DFT results

According to collision-limit rate theory on ωB97M-V//ωB97X-D3(BJ), the ligand redistribution ScH₂Br(g) + SiH₄(g) → ScH₃(g) + SiH₃Br(g) (remark: not checked against measurements; no saddle was found, and the real rate may be far lower) has a log10 of an upper bound on the reaction probability per collision (100 °C, high-pressure limit) of -20.3, a log10 of an upper bound on the reaction probability per collision (200 °C, high-pressure limit) of -16.0, a log10 of an upper bound on the reaction probability per collision (300 °C, high-pressure limit) of -13.2 and a log10 of an upper bound on the reaction probability per collision (400 °C, high-pressure limit) of -11.2. At the collision-limit rate theory on ωB97M-V//ωB97X-D3(BJ) level, the ligand redistribution TiH₃I(g) + BH₃(g) → TiH₄(g) + BH₂I(g) (remark: not checked against measurements; no saddle was found, and the real rate may be far lower; the pair may be trapped as a complex) shows a log10 of an upper bound on the reaction probability per collision (100 °C, high-pressure limit) of -16.8, a log10 of an upper bound on the reaction probability per collision (200 °C, high-pressure limit) of -13.3, a log10 of an upper bound on the reaction probability per collision (300 °C, high-pressure limit) of -11.1 and a log10 of an upper bound on the reaction probability per collision (400 °C, high-pressure limit) of -9.5. At the collision-limit rate theory on ωB97M-V//ωB97X-D3(BJ) level, the ligand redistribution TiHCl₃(g) + AlH₃(g) → TiH₂Cl₂(g) + AlH₂Cl(g) (remark: not checked against measurements; no saddle was found, and the real rate may be far lower) shows a log10 of an upper bound on the reaction probability per collision (100 °C, high-pressure limit) of -2.6, a log10 of an upper bound on the reaction probability per collision (200 °C, high-pressure limit) of -1.8, a log10 of an upper bound on the reaction probability per collision (300 °C, high-pressure limit) of -1.3 and a log10 of an upper bound on the reaction probability per collision (400 °C, high-pressure limit) of -1.0. According to collision-limit rate theory on ωB97M-V//ωB97X-D3(BJ), the reaction of ScBrF₂ with HF to form ScF₃ and HBr in the gas phase (remark: this method missed its lab check on rates; no saddle was found, and the real rate may be far lower) has a log10 of an upper bound on the reaction probability per collision (400 °C, high-pressure limit) of -0.1. According to collision-limit rate theory on ωB97M-V//ωB97X-D3(BJ), the ligand redistribution Ga(C₂H₅)₂(CH₃)(g) + Al(CH₃)₃(g) → Ga(C₂H₅)(CH₃)₂(g) + Al(C₂H₅)(CH₃)₂(g) (remark: not checked against measurements; no saddle was found, and the real rate may be far lower) has a log10 of an upper bound on the reaction probability per collision (100 °C, high-pressure limit) of -0.1, a log10 of an upper bound on the reaction probability per collision (200 °C, high-pressure limit) of -0.1, a log10 of an upper bound on the reaction probability per collision (300 °C, high-pressure limit) of -0.1 and a log10 of an upper bound on the reaction probability per collision (400 °C, high-pressure limit) of -0.1. At the collision-limit rate theory on ωB97M-V//ωB97X-D3(BJ) level, the reaction of In(CH₃O)₂Cl with CH₃OH to form In(CH₃O)₃ and HCl in the gas phase (remark: this method missed its lab check on rates; no saddle was found, and the real rate may be far lower) shows a log10 of an upper bound on the reaction probability per collision (100 °C, high-pressure limit) of -14.2, a log10 of an upper bound on the reaction probability per collision (200 °C, high-pressure limit) of -11.5, a log10 of an upper bound on the reaction probability per collision (300 °C, high-pressure limit) of -9.8 and a log10 of an upper bound on the reaction probability per collision (400 °C, high-pressure limit) of -8.5. At the collision-limit rate theory on ωB97M-V//ωB97X-D3(BJ) level, the gas-phase protolysis Rh(hfac)(CO)2 + HN(CH3)2 → Rh(N(CH3)2)(CO)2 + Hhfac (Hhfac: hexafluoroacetylacetone (enol), hfac: hexafluoroacetylacetonate) (remark: this method missed its lab check on rates; no saddle was found, and the real rate may be far lower) shows a log10 of an upper bound on the reaction probability per collision (100 °C, high-pressure limit) of -21.0, a log10 of an upper bound on the reaction probability per collision (200 °C, high-pressure limit) of -16.2, a log10 of an upper bound on the reaction probability per collision (300 °C, high-pressure limit) of -13.1 and a log10 of an upper bound on the reaction probability per collision (400 °C, high-pressure limit) of -11.0. According to collision-limit rate theory on ωB97M-V//ωB97X-D3(BJ), the reaction of Nb(NH₂)₃Cl₂ with NH₃ to form Nb(NH₂)₄Cl and HCl in the gas phase (remark: this method missed its lab check on rates; no saddle was found, and the real rate may be far lower; a second search found a slower path, over a saddle) has a log10 of an upper bound on the reaction probability per collision (100 °C, high-pressure limit) of -9.4, a log10 of an upper bound on the reaction probability per collision (200 °C, high-pressure limit) of -7.6, a log10 of an upper bound on the reaction probability per collision (300 °C, high-pressure limit) of -6.4 and a log10 of an upper bound on the reaction probability per collision (400 °C, high-pressure limit) of -5.5.